{"compound": "bulk NiCl2", "space_group": "R-3m", "system": "etch reaction NiCl2(s) + NH3(g) → NiCl(NH2)(g) + HCl(g)", "method": "RPBE//r2SCAN+rVV10", "remark": "only r2SCAN+rVV10 has a lab check's verdict", "overall reaction energy per removed atom [eV]": 1.80}